{"compound": "monoclinic hafnium(IV) oxide", "space_group": "P21/c", "system": "hafnium-site yttrium neighboring the hydrogen interstitial (Y(Hf)–H(i)), charge -1, spin 1/2, about C1 symmetry, nucleus: Hf with 7 O at 2.05 to 2.24 Å, 3.54 Å from the atom with the most spin", "method": "HSE06", "remark": "hardly checked against measurements for such a metal; this charge is never the stable one; the orbital term is left out, and may be large; the isotropic part lacks core polarization", "¹⁷⁷Hf principal hyperfine coupling constant (smallest in magnitude) [MHz]": 12.7, "principal component of A(¹⁷⁷Hf) with the second-largest magnitude [MHz]": 13.8, "largest-magnitude principal value of the ¹⁷⁷Hf hyperfine tensor [MHz]": 13.9}